First-principles data

SevenNet-l3i5 (machine-learned potential) gives tetragonal Ba₃Sn₂ (P4₃2₁2) a heat of formation of -0.66 eV atom⁻¹.
DFT (PBE) gives orthorhombic DyMn₂CP (Cmcm) a heat of formation of -0.71 eV atom⁻¹.
DFT (PBE) predicts that trigonal GaScBN₃ (P3m1) has a heat of formation of -0.60 eV atom⁻¹.
PET-OMAD-S (machine-learned potential) predicts that monoclinic Sn₂Ge₂C (Cm) has a heat of formation of 0.47 eV atom⁻¹.
DFT (PBEsol) predicts that rhombohedral TaSi₄C₅ (R3m) (remark: doubtful: it includes the strain energy of another functional's geometry) has a heat of formation of -0.09 eV atom⁻¹.
MACE-MPA-0 (machine-learned potential) gives tetragonal TiAlCu₂ (P4mm) a heat of formation of -0.21 eV atom⁻¹.
DFT-LDA predicts that orthorhombic TiNbSi₂ (Pmmm) has a heat of formation of -0.52 eV atom⁻¹.
DFT (PBEsol) gives rhombohedral MgZn₆O₇ (R3m) a heat of formation of -1.66 eV atom⁻¹.